Compound  Symmetry  System  Functional  Remark  Result  experiment
SnS  I4/m, No. 87  (100) facet, 11.1 Å thick film  LAK  -  calculated energy gap 1.6 eV  bulk SnS (orthorhombic, Pnma): band gap = 1.08 eV
Zr2Ti3NbN6  P3m1  neutral Nb-on-Zr antisite (site 2 of 2), 48-atom cell  r²SCAN  doubtful: the cells may differ in a second way, such as a distortion that only some of them made, so their differences needn't come from the stated change  largest displacement of a host atom 0.123 Å  -